Simulation summary

When cubic Zn₃MnTe₄ (P4̄3m, #215) is calculated with r2SCAN+rVV10, the Mn-projected spin moment magnitude from a calculation with spin-orbit coupling is 4.34 Bohr magnetons.
We ran r2SCAN+U on trigonal InRhPuO₆ (P3̄1c, #163) and found that its Rh-projected spin moment magnitude from a calculation with spin-orbit coupling is 0.13 Bohr magnetons and its Pu-projected spin moment magnitude from a calculation with spin-orbit coupling is 2.22 Bohr magnetons.
When monoclinic V₂MoTe₅Se (Cm, #8) is calculated with r2SCAN+rVV10, the V-projected spin moment magnitude from a calculation with spin-orbit coupling is 1.26 Bohr magnetons and the Mo-projected spin moment magnitude from a calculation with spin-orbit coupling is 0.14 Bohr magnetons.
When cubic Cs₂KGdI₆ (Fm3̄m, #225) is calculated with r2SCAN+rVV10, the Gd-projected spin moment magnitude from a calculation with spin-orbit coupling is 6.97 Bohr magnetons and the total ms (with SOC) is 6.98 μB per formula unit.
When monoclinic Na₂MgNpS₄ (P2/m, #10) is calculated with DFT (r2SCAN), the Np-projected spin moment magnitude from a calculation with spin-orbit coupling is 2.76 Bohr magnetons.
We ran r2SCAN+U+rVV10 on trigonal RbMnSbCl₆ (P312, #149) and found that its Mn-projected spin moment magnitude from a calculation with spin-orbit coupling is 4.50 Bohr magnetons.
We ran r2SCAN+U on triclinic MnSnO(PO₄) (P1̄, #2) and found that its Mn-projected spin moment magnitude from a calculation with spin-orbit coupling is 4.21 Bohr magnetons.
When cubic Ba₂YSnO₆ (Fm3̄m, #225) is calculated with DFT (r2SCAN), the O-projected spin moment magnitude from a calculation with spin-orbit coupling is 0.17 Bohr magnetons and the total ms (with SOC) is 1.00 μB per formula unit.
When PaTiBr6 (C2/m) is calculated with r2SCAN+U+rVV10, the Pa-projected spin moment magnitude from a calculation with spin-orbit coupling is 0.96 Bohr magnetons, the Ti-projected spin moment magnitude from a calculation with spin-orbit coupling is 1.57 Bohr magnetons and the total ms (with SOC) is 2.93 μB per formula unit.
When V2MoIr (P4/mmm) is calculated with DFT (r2SCAN), the V-projected spin moment magnitude from a calculation with spin-orbit coupling is 0.54 Bohr magnetons, the Mo-projected spin moment magnitude from a calculation with spin-orbit coupling is 0.32 Bohr magnetons and the total ms (with SOC) is 0.78 μB per formula unit.
We ran r2SCAN+rVV10 on LiNpCl6 (R-3) and found that its Np-projected spin moment magnitude from a calculation with spin-orbit coupling is 1.93 Bohr magnetons and its total ms (with SOC) is 1.84 μB per formula unit.
When NaLiNpO4 (Imma) is calculated with r2SCAN+U, the Np-projected spin moment magnitude from a calculation with spin-orbit coupling is 0.85 Bohr magnetons.
We ran DFT (r2SCAN) on triclinic Yb₂Cu(SO₄)₂(TeO₃)₂ (P1̄, #2) and found that its Yb-projected spin moment magnitude from a calculation with spin-orbit coupling is 0.85 Bohr magnetons, its Cu-projected spin moment magnitude from a calculation with spin-orbit coupling is 0.71 Bohr magnetons and its total ms (with SOC) is 2.83 μB per formula unit.
When orthorhombic Hf₃FeC (Cmcm, #63) is calculated with DFT (r2SCAN), the Fe-projected spin moment magnitude from a calculation with spin-orbit coupling is 2.36 Bohr magnetons.
We ran r2SCAN+U on tetragonal AlCrSnO₆ (P4₂nm, #102) and found that its Cr-projected spin moment magnitude from a calculation with spin-orbit coupling is 1.19 Bohr magnetons and its total ms (with SOC) is 1.00 μB per formula unit.
We ran DFT (r2SCAN) on tetragonal PuPd₅Al₂ (I4/mmm, #139) and found that its Pu-projected spin moment magnitude from a calculation with spin-orbit coupling is 4.51 Bohr magnetons.
When monoclinic RaCuOsO₅ (C2/c, #15) is calculated with r2SCAN+U, the Os-projected spin moment magnitude from a calculation with spin-orbit coupling is 0.24 Bohr magnetons.
When rhombohedral ThPu₂I₆ (R3m, #160) is calculated with r2SCAN+rVV10, the Pu-projected spin moment magnitude from a calculation with spin-orbit coupling is 5.17 Bohr magnetons.
We ran DFT (r2SCAN) on orthorhombic FeNiRhIr (Pmm2, #25) and found that its Fe-projected spin moment magnitude from a calculation with spin-orbit coupling is 3.12 Bohr magnetons and its Ni-projected spin moment magnitude from a calculation with spin-orbit coupling is 0.88 Bohr magnetons.
When VSbSe (C2/m) is calculated with r2SCAN+rVV10, the V-projected spin moment magnitude from a calculation with spin-orbit coupling is 1.49 Bohr magnetons.
We ran DFT (r2SCAN) on orthorhombic Mg₁₄MnBi (Amm2, #38) and found that its Mn-projected spin moment magnitude from a calculation with spin-orbit coupling is 4.34 Bohr magnetons.
We ran r2SCAN+rVV10 on tetragonal CsMnSb (P4/nmm, #129) and found that its Mn-projected spin moment magnitude from a calculation with spin-orbit coupling is 4.28 Bohr magnetons.
We ran DFT (r2SCAN) on trigonal Ba₂CuPtO₆ (P3̄m1, #164) and found that its Cu-projected spin moment magnitude from a calculation with spin-orbit coupling is 0.74 Bohr magnetons.
We ran r2SCAN+U+rVV10 on KHgMnBr6 (P-31c) and found that its Mn-projected spin moment magnitude from a calculation with spin-orbit coupling is 4.24 Bohr magnetons and its total ms (with SOC) is 4.02 μB per formula unit.